Computed values

According to PBE, cubic CsPbF3 in Pm-3m (+2% biaxial strain in the (001) plane, other dimensions held) (remark: doubtful; without LO-TO splitting) has a highest zone-center phonon frequency of 119 cm⁻¹.